First-principles data

We ran DFT-PBEsol on ordered Ge0.5Si0.5O2 in Cmmm (biaxially strained by +1% in the (100) plane) and found that its static dielectric constant is 13. We ran DFT-PBEsol on ordered Mg0.5Zn0.5O in R-3m (-2.25% axial strain along [0001] at fixed cross-section) and found that its static dielectric constant is 15. We ran PBE+D3(BJ) on 6H-SiC in P63mc (started as P63mc (form 2)) and found that its static dielectric constant is 10. Measurements on it find a static permittivity of 9.66 (6H). We ran DFT-PBE on ordered CdS0.5Se0.5 in P-4m2 (remark: doubtful) and found that its static dielectric constant is 11. When Li2TiMoO6 in R3 is calculated with DFT-PBE, the static dielectric constant is 33. We ran DFT (LDA) on half-Heusler TiPtGe in F-43m and found that its static dielectric constant is 24. We ran DFT-r2SCAN on LaAgO2 in R-3m (pressurized to 10 GPa) and found that its static dielectric constant is 10. We ran DFT-r2SCAN on HfSe2 in P2_1/c (remark: doubtful) and found that its static dielectric constant is 22. Experiment gives HfSe2 (CdI2 type, P-3m1) a static permittivity of 38.2 (in the basal plane, 298 K, infrared reflectance). When LaYS3 in P3m1 (uniaxial strain ∥ [0001]: +1.2%) is calculated with DFT-PBE (remark: doubtful), the static dielectric constant is 21. When AlBN2 in P3m1 is calculated with DFT-PBEsol, the static dielectric constant is 10. When SrFCl in P4/nmm (on the lattice of BaFCl) is calculated with DFT-PBE, the static dielectric constant is 34. We ran DFT-PBEsol on chalcopyrite ZnGeP2 (remark: doubtful) and found that its static dielectric constant is 14. When it is measured, the static permittivity is 11.48 (chalcopyrite). We ran DFT-PBEsol on Cs3AgO in P6_3/mmc and found that its static dielectric constant is 11. We ran DFT-PBEsol on antifluorite K2PtCl6 and found that its static dielectric constant is 8. We ran DFT-PBE on ordered NaCl0.75Br0.25 in I4/mmm (biaxially strained by +1.5% in the (100) plane) and found that its static dielectric constant is 8. When 3R-WS2 in R3m (+0.8% uniaxial strain along [11-20]) is calculated with PBE+D3(BJ), the static dielectric constant is 12. When YScGaN3 in P3m1 is calculated with DFT (LDA), the static dielectric constant is 48. We ran DFT-PBE on tetragonal HfO2 (pressurized to 10 GPa) (remark: doubtful) and found that its static dielectric constant is 44. When HfO2 (phase not stated) at ambient pressure is measured, the static permittivity is 25 (bulk value). When TlF in F-43m is calculated with DFT-PBE, the static dielectric constant is 9. We ran DFT-PBE on SnHfO4 in P-421m and found that its static dielectric constant is 19. When Na6CdCl8 in Fm-3m is calculated with DFT-PBEsol, the static dielectric constant is 6. When Mg4Ta2S9 in P-3c1 is calculated with DFT-PBEsol (remark: doubtful), the static dielectric constant is 28. We ran DFT-PBE on WN2 in P6_3/mmc (uniaxial strain ∥ [0001]: -1.2%) and found that its static dielectric constant is 14. When InAlN2 in P3m1 (-0.75% uniaxial strain along [0001]) is calculated with DFT-PBEsol (remark: doubtful), the static dielectric constant is 11. When Ba2S3 in I41md (+4.5% uniaxial strain along [001]) is calculated with DFT-PBEsol, the static dielectric constant is 15. We ran DFT (LDA) on CaF2 in Fm-3m and found that its static dielectric constant is 7. Experiment gives it a static permittivity of 6.8 (fluorite). We ran DFT-PBEsol on Ti2N2O in Cmc2_1 and found that its static dielectric constant is 12. When Mg2ZnO3 in Pmmm (pressurized to 1.5 GPa) is calculated with DFT-PBEsol, the static dielectric constant is 13. When W3S5Se in Cm ((001)-plane biaxial strain: +3%, cell clamped out of plane) is calculated with PBE+D3(BJ) (remark: doubtful), the static dielectric constant is 12. When HfZrO4 in P-4m2 (-1.6% biaxial strain in the (001) plane) is calculated with DFT-PBE, the static dielectric constant is 58. When Hf0.5Zr0.5O2 (alloy) is measured, the static permittivity is 61 (10 nm film, 1 kHz, zero bias, oxygen-deficient (0.1 s ozone dose), mixed orthorhombic/tetragonal, small-signal capacitance). We ran DFT-PBE on K4BeP2 in R-3m (remark: doubtful) and found that its static dielectric constant is 9. When Mg5Zn2O7 in C2/m (+4.5% axial strain along [010] at fixed cross-section) is calculated with DFT-r2SCAN, the static dielectric constant is 18.